Simulation summary

Formula  Space group  Method  Magnetization [T]  Electron spin polarisation at εF [%]
Fe2Pt9Cu  P4/mmm  r²SCAN  0.62  -1
MnFe6Ge6  P6/mmm  r²SCAN  1.13  -13